Calculated properties

Σ5(210) grain boundary of tungsten doped with two beryllium atoms by our DFT code (PBE) => boundary energy -0.603 J/m², embrittling potency -0.529 eV per solute, boundary expansion 0.924 Å
Σ5(310) grain boundary of aluminum doped with two cobalt atoms by VASP (PBEsol) => boundary energy -0.179 J/m², work of separation 2.28 J/m², boundary expansion 0.843 Å
Ti Σ7(21-30) with B and Ni by GGA-PBE => boundary energy -0.050 J/m², segregation energy -0.771 eV per solute, boundary expansion 0.434 Å
gold Σ = 11 (113) coincidence-site-lattice boundary containing sodium by our DFT code (PBE) => boundary energy 0.062 J/m², work of separation 1.50 J/m², segregation energy of the least bound solute -0.075 eV, boundary expansion 0.551 Å
Al Σ5(310) GB + Ni + Y by GGA-PBE => boundary energy -0.895 J/m², work of separation 2.06 J/m², segregation energy -1.09 eV per solute, segregation energy of the least bound solute -0.771 eV
Fe Σ3(112) with two B by spin-polarised PBE => boundary energy -1.25 J/m², segregation energy -1.06 eV per solute, segregation energy of the least bound solute -1.36 eV, boundary expansion 0.600 Å
Al Σ5(310) GB + Ag + Mg by our DFT code (PBE) => boundary energy 0.014 J/m², work of separation 1.66 J/m², segregation energy -0.381 eV per solute
Al Σ11(113) GB with Au and Ni solutes by our DFT code (PBE) => boundary energy 0.084 J/m², work of separation 1.61 J/m², boundary expansion 0.809 Å
Ag Σ5(310) GB + B + C by VASP (PBEsol) => boundary energy -1.16 J/m², work of separation 1.64 J/m², boundary expansion 0.722 Å
Nb Σ3(112) grain boundary with two C atoms by our DFT code (PBE) => boundary energy -0.239 J/m², segregation energy -0.390 eV per solute, embrittling potency -0.527 eV per solute
C-segregated Σ3(112) GB in W by GGA-PBE => boundary energy -0.367 J/m², segregation energy of the least bound solute -1.65 eV, boundary expansion 0.306 Å
(Be, Zr)-codoped Ru (10-12) twin grain boundary by GGA-PBE => boundary energy -0.232 J/m², work of separation 5.09 J/m², embrittling potency 0.358 eV per solute, segregation energy of the least bound solute -1.16 eV